Calculations on GaAlN2 (P3m1) (-0.5% biaxial strain in the (0001) plane) with HSE06@PBE yield a calculated energy gap of 4.12 eV.